First-principles data

Sn$_{4}$PdNi in P4/mmm; r²SCAN; permittivity at 633 nm (ε1): -12; permittivity at 633 nm (ε2): 35
Ga$_{3}$CuY$_{4}$ in P4/mmm; r²SCAN; electrons per atom (filled shells, Y 4d): 2.1; band centre from the Fermi level (filled shells, Y 4d): -2.11 eV; electrons per atom (filled shells, Cu 3d): 9.7; band centre from the Fermi level (filled shells, Cu 3d): -2.95 eV; electrons per atom (filled shells, Ga 4s): 1.2; band centre from the Fermi level (filled shells, Ga 4s): -6.41 eV